[hybrid DFT (HSE06)] K2SeO [P63mc]: calculated minimum direct energy gap = 2.265 eV
[rev-vdW-DF2] MoN₄NbTi₂ [P2/m]: ΔEf = -1.40 eV atom⁻¹
[DFT-PBEsol] GeO₄Ti [P-6m2]: cell volume per atom = 22.9 A^3/atom
[DFT (LDA)] Nb2W2Mo [C2/m], -1% biaxial strain in the (001) plane: density of states within about 0.2 eV of the Fermi energy = 0.512 states/eV per atom, strain energy Es = 3.784 meV per atom, avg. in-plane stress (+ = tension) = -3.441 GPa